Simulation summary

Within DFT (r2SCAN), rhombohedral Y3Pt8Au intermetallic (R3m, rhombohedral) is found to have an interband ε2 (0.5 eV) of 62, an interband ε2 (0.75 eV) of 44, an interband ε2 (1 eV) of 39, an interband ε2 (1.25 eV) of 30, an interband ε2 (1.5 eV) of 22 and an interband ε2 (2 eV) of 24.
rhombohedral MgAu12Al6 intermetallic (R-3, rhombohedral) was studied in DFT (r2SCAN), where its interband ε2 (0.5 eV) equals 143, its interband ε2 (0.75 eV) equals 88, its interband ε2 (1 eV) equals 53, its interband ε2 (1.25 eV) equals 38, its interband ε2 (1.5 eV) equals 25 and its interband ε2 (2 eV) equals 18.